DFT results

At the PBEsol level, Ag2Pd3 in Fmmm shows a volume of 15.3 Å³/atom. At the rev-vdW-DF2 level, Ti on the vanadium site (Ti$_{\mathrm{V}}$) in Cu3Au-type VIr$_{3}$ (1 in 8) (remark: doubtful: it includes the strain energy of another functional's geometry) shows a substitution energy of -1.12 eV. According to r2SCAN+SOC, the (10-11) surface of V4W in R-3m (10.6 Å film) has a work function of 3.76 eV. According to optB88-vdW, Cd on the Ag site (Cd$_{\mathrm{Ag}}$) in AgCl in P4$_{2}$/mnm (1 in 16) (remark: doubtful: it includes the strain energy of another functional's geometry) has a substitution energy of 0.01 eV. According to GAM, Nb on the Ta site (Nb$_{\mathrm{Ta}}$) in Ta$_{4}$CuGa in P4/mcc (1 in 16) has a density of states within about 0.4 eV of the Fermi level of 0.738 states/eV per atom. At the r2SCAN level, Pb on the Ag site (Pb$_{\mathrm{Ag}}$) (10-fold site) in LaAg$_{9}$Zn$_{3}$ in P$\bar{1}$ (1 in 18) shows a lattice constant a of 5.300 Å, a lattice constant b of 7.072 Å, a lattice constant c of 7.280 Å, a mean distance from the doped site to its 10 nearest neighbours of 2.924 Å and a change in volume per atom of 2.425 %. At the PBEsol level, the (10$\bar{1}$0) surface plane of ScCuIn in P$\bar{6}$2m (6.3 Å film) shows a density of states within about 0.2 eV of the Fermi level of 0.917 states/eV per atom. At the PBEsol level, the (110) surface plane of ordered YTe$_{0.5}$Se$_{0.5}$ in P4mm (5.8 Å film) shows a mean distance to the nearest neighbour of 2.915 Å, a distance between the film's outermost nuclei of 3.920 Å and a shortest distance between two atoms of 2.814 Å.